[PBEsol on HSE06 geometries] c-silicon, Coᵢ, charge +1, spin 1, about Td symmetry, nucleus: Si with 4 Si at 2.36 to 2.39 Å and 1 Co at 2.74 Å, 2.74 Å from the atom with the most spin, mean of 6 alike (remark: the isotropic part lacks core polarization): ²⁹Si Fermi contact term = -6.53 MHz, ²⁹Si anisotropic hyperfine parameter b (with A∥ = a + 2b) = -1.87 MHz